Computed values

| Compound | Functional | Result |
|---|---|---|
| CsCl-type TiTc(100)/cubic SrZrO3(100) | r²SCAN+rVV10 | shortest interatomic distance across the interface 2.09 Å; interface dipole Δ 1.22 eV |
| face-centered cubic Al(110)/orthorhombic MgSiN2(010), lattice match 4 | r²SCAN+rVV10 | shortest interatomic distance across the interface 1.83 Å; interface dipole Δ 0.799 eV |
| P21/m Ta2Se3(10-1) on R-3 ZnPdF6(01-12) | r²SCAN+rVV10 | shortest interatomic distance across the interface 1.95 Å; interface dipole Δ -3.65 eV |
| hexagonal close-packed Lu(0001)/hexagonal WS2(0001), lattice match 2 | r²SCAN+rVV10 | shortest interatomic distance across the interface 2.59 Å; interface dipole Δ -1.09 eV |
| Pm-3m SmRh(100) on R3m KBrO3(11-20) | r²SCAN+rVV10 | shortest interatomic distance across the interface 2.09 Å; interface dipole Δ 0.796 eV |
| Pbcn W2C(010) on P-31m CaSb2O6(10-11) | r²SCAN+rVV10 | shortest interatomic distance across the interface 1.92 Å |
| hexagonal Zr(10-11)/tetragonal Zr3GeO8(101), lattice match 2 | r²SCAN+rVV10 | shortest interatomic distance across the interface 2.07 Å; interface dipole Δ 1.36 eV |
| 3C-Ag(111)/layered LiNbO2(0001) | r²SCAN+rVV10 | shortest interatomic distance across the interface 2.81 Å; interface dipole Δ 2.92 eV |